* adsorbate-free Ru (0001) facet, surface Ru atom (bonded to 9 Ru, and to C of the adsorbate; level with the adsorbate-free surface's top heavy atom; one of 3 alike) beside intact adsorbed aniline, adsorbed at an areal density of 0.99/nm²: r2SCAN ΔSCF on r2SCAN+rVV10 geometries (remark: its lab check passed, but had no case like this) E_B(Ru 3d5/2) (E_F = 0, calibrated to one experimental line) 279.73 eV, Ru 3d5/2 binding energy shift relative to the substrate peak -0.27 eV, Ru 3d5/2 CLS in the initial-state approximation, relative to the substrate peak -0.26 eV, ΔBE_final(Ru 3d5/2) vs. substrate peak -0.01 eV